| Crystal | Symmetry | System | Method | Remark | Total magnetic moment per atom [μB per atom] |
|---|---|---|---|---|---|
| Fe$_2$Si | P$\bar{3}$m1, No. 164 | ferromagnetic configuration | LDA | - | 0.64 |
| FeSb$_2$O$_6$ | P$\bar{3}$1m, No. 162 | ordered P$\bar{3}$1m structure with 67% unlike-atom pairs | LDA | - | 0.45 |
| Ba$_3$Ce$_4$O$_9$ | R3, No. 146 | - | PBEsol | - | 0.25 |
| ErIrSi$_3$ | I4mm, No. 107 | under uniaxial strain of +1.6% in the [001] direction, other dimensions fixed | MGGAC | - | 0.53 |
| FeCoAl$_2$ | I4$_1$/amd, No. 141 | - | r²SCAN+rVV10 | doubtful | 0.21 |
| Hf$_2$Pt$_2$Co$_2$ZnGa | P$\bar{4}$m2, No. 115 | at 1.5 GPa | vdW-DF2 | - | 0.28 |
| CaCoNiGe$_2$ | I$\bar{4}$m2, No. 119 | ε$_{biax}$ = -3% in the (001) plane, all other strains zero | HSEsol | - | 0.19 |
| CoNiInSb | Pmma, No. 51 | under biaxial strain of -3% in the (100) plane | HSE06 | doubtful: the cells may be in different spin or electronic states, so their differences needn't come from the stated change | 0.36 |
| Cu$_2$FeAlO$_4$ | P$\bar{3}$m1, No. 164 | under biaxial strain of +2% in the (10$\bar{1}$0) plane | PBEsol | - | 0.12 |
| Fe$_4$PtPd | F$\bar{4}$3m, No. 216 | ↑↑ spin arrangement | WC | - | 1.71 |
| U4ReOsAl6 | P-3m1 | +1.5% uniaxial strain along [0001] | LDA | - | 0.55 |
| FeMnO3 | P21/m | at 12 GPa | PBEsol+SOC | - | 1.40 |